{"compound": "NiCuTe", "space_group": "F-43m", "system": "-1% biaxial strain in the (001) plane", "method": "DFT (PBEsol)", "lowest optical phonon frequency at Γ (imaginary shown as negative) [1/cm]": 121.7}
{"compound": "CrMo2W", "space_group": "No. 216", "method": "DFT (PBEsol)", "enthalpy of formation [eV/atom]": 0.05}